DFT results

| crystal | space group | case | functional | remark | result | measured |
|---|---|---|---|---|---|---|
| Sr₂Rh₅Zn₅ | Pmmm | Ca_{Sr} defect (next to 12 Rh and 6 Zn), 1 in 4 | PBEsol | - | cell length a 4.021 angstrom; length of lattice vector b 5.509 angstrom; lattice constant c 9.159 angstrom; average distance from the impurity site to the 18 nearest atoms 3.262 angstrom; change in cell volume per atom -0.735 % | - |
| V5Ru2 | C2/m | (100) surface, 13.9 Å film | r2SCAN | - | electron work function 3.98 eV | - |
| Mg3ZnO4 | Imm2 | (100) surface, 8.7 Å film | HISS | doubtful: it includes the strain energy of another functional's geometry | γ_surf 1.29 J/m^2 | - |
| CaZn4Al2 | I4/mmm | Ga substituting for Al, 1 in 8 | r2SCAN | - | cell length a 6.809 angstrom; lattice constant c 5.156 angstrom; average distance from the impurity site to the 10 nearest atoms 2.766 angstrom; change in cell volume per atom 0.330 % | - |
| ordered Cd₀.₁₂₅Zn₀.₈₇₅Se₀.₁₂₅Te₀.₈₇₅ | Pm | Hᵢ⁰ defect, 32-atom cell, from the pure elements | SevenNet-l3i5 (machine-learned potential) | - | ΔE_f 0.91 eV | - |
| La4Pt3Zn | Pmm2 | neutral La vacancy (next to 3 Pt and 4 Zn), 32-atom cell | HSE06 | - | electronic DOS in a window of about ±0.4 eV centered on the Fermi energy 0.667 states/eV per atom | - |
| Ti₆MoCo₅ | Cmmm | - | MACE-MPA-0 (machine-learned potential) | - | mean atomic volume 13.6 Å3/atom | - |
| α-MgCl₂ | - | ultrathin sheet, 4 layers | GW (G0W0 from r2SCAN) | - | theoretical E_g 8.95 eV | bulk MgCl2 (R-3m): band gap = 9.2 eV |